First-principles data

the gas-phase dissociative ionization e⁻ + C2H5F → C2H5 + F⁺ + 2 e⁻, parent molecule: fluoroethane by CCSD(T)//ωB97X-D3(BJ) -> reaction threshold energy from thermochemistry at 0 K 22.12 eV
gas-phase dissociative ionization e⁻ + BCpCl2 → BCpCl + Cl⁺ + 2 e⁻ by ωB97M-V//ωB97X-D3(BJ) (remark: not checked against measurements) -> reaction threshold energy from thermochemistry at 0 K 17.99 eV